GeCu3O4 [No. 7] was studied in HSE06, where its magnetic moment equals 0.12 μB per atom.
In experiments on HfFe2 (Fd-3m), the saturation moment per atom is 0.973 μB (MgCu2 type). HfFe2 [No. 227] was studied in HISS, where its magnetic moment equals 1.32 μB per atom.